## Cu4SSeTe2 in P3m1, +2% biaxial strain in the (10-10) plane
r2SCAN+rVV10+SOC results
average DOS within approximately ±0.2 eV of the Fermi level: 0.725 states/eV per atom

## AlGa2InP4 in I-4, no. 82
GGA-PBEsol results
bulk modulus B0: 80 GPa

## AuKRbSb in P2_1/m, no. 11
rev-vdW-DF2 results
atomic volume: 35 Å^3/atom

## Cd5Se3Te2 in Imm2, -0.8% biaxial strain in the (010) plane
bond-order (force field) results
min. optical phonon freq. at Γ (imag. as negative): 44.26 cm⁻¹

## tungsten mononitride in Cm, no. 8
r²SCAN results
electron-phonon resistivity at 300 K: 26 μΩ-cm

## GaZnTaGe in I-4m2, no. 119
SCAN results
average DOS within approximately ±0.2 eV of the Fermi level: 0.381 states/eV per atom
mean Fermi speed: 4.428 10⁵ m/s

## Hg2Cd3MgSe6 in P3m1, no. 156
HSE06 results
formation energy from the elements: -0.7 eV per atom

## CuCo2Hf in P4/mmm, no. 123
r²SCAN results
net magnetization: 0.2 μ_B/atom